crystal, case, functional, remark, result
Ni(CH2CHCH2)(ad) + O(ad) → Ni(ad) + CH2CHCH2O(ad) on Ni(111), -, RPBE//rev-vdW-DF2, this method puts whole depositions too far uphill, ΔE of reaction with adsorbates at infinite separation 1.27 eV
monoclinic-phase HfO2(-111) with no adsorbates, "reaction Sn(NMe2)4 → Sn(NMe2)3* + NMe2* (dissociative adsorption), 1.31 nm² cell", rev-vdW-DF2//r2SCAN+rVV10, r2SCAN+rVV10 missed its lab check on barriers; a higher saddle may lie on the way; a lower path may exist; crowded by its periodic images; the saddle covers only a later part of the step, ΔE‡ (from the adsorbed state) 0.51 eV; E_TS relative to separated reactants -2.27 eV; overall kinetic barrier (largest cumulative energy climb between any state and a later one) 0.51 eV
gas-phase ligand transfer Pt(acac)2 + SiH2I2 -> Pt(acac)I + SiH2IOC(CH3)(CHC(CH3)(O)), acac: acetylacetonate, ωB97X-D3(BJ), -, "ΔS_r(T = 298 K, P = 1 bar) 52.5 J/(mol K); vibrational zero-point term in Δ_rH -4.5 kJ mol⁻¹"
gaseous BCl2(hfac), name: dichloro(hexafluoroacetylacetonato)borane, G0W0@ωB97X-D3(BJ)//ωB97X-D3(BJ), -, "binding energy of occupied level 1, counted from the highest, with levels of like energy grouped 11.1 eV; binding energy of occupied level 2, counted from the highest, with levels of like energy grouped 11.3 eV; binding energy of occupied level 3, counted from the highest, with levels of like energy grouped 11.5 eV; binding energy of occupied level 4, counted from the highest, with levels of like energy grouped 12.0 eV; binding energy of occupied level 5, counted from the highest, with levels of like energy grouped 13.2 eV; binding energy of occupied level 6, counted from the highest, with levels of like energy grouped 13.8 eV"